Simulation summary

LuNiAl2 (Cmcm), (110) surface, 11.1 Å film / HSE / D(E) averaged from about 0.2 eV below to about 0.2 eV above EF: 0.374 states/eV per atom
orthorhombic PtLaMg2 (Cmcm), (010) surface, 5.2 Å film / r²SCAN (remark: doubtful) / D(E) averaged from about 0.2 eV below to about 0.2 eV above EF: 0.687 states/eV per atom
D03 WTa3 (Fm-3m), (110) surface, 6.9 Å film / optB88-vdW / D(E) averaged from about 0.2 eV below to about 0.2 eV above EF: 1.097 states/eV per atom
tetragonal GaZn3Ba (I4mm) / r²SCAN / D(E) averaged from about 0.2 eV below to about 0.2 eV above EF: 0.525 states/eV per atom
tetragonal NiRhMo2 (I4/mmm), (100) surface, 7.5 Å film / GGA-PBEsol / D(E) averaged from about 0.2 eV below to about 0.2 eV above EF: 0.966 states/eV per atom
trigonal ordered Hf0.75Ti0.25As (P3m1), (11-20) surface, 3.7 Å film / HSE / D(E) averaged from about 0.2 eV below to about 0.2 eV above EF: 0.381 states/eV per atom
tetragonal PdPt5 (P4/mmm), (110) surface, 3.9 Å film / r²SCAN (remark: doubtful) / D(E) averaged from about 0.2 eV below to about 0.2 eV above EF: 1.653 states/eV per atom
cubic SnRuMn2 (F-43m), (110) surface, 4.3 Å film / GGA-PBEsol / D(E) averaged from about 0.2 eV below to about 0.2 eV above EF: 0.956 states/eV per atom / spin polarization near EF: 2.50 % / highest spin moment of any atom: 3.609 Bohr magnetons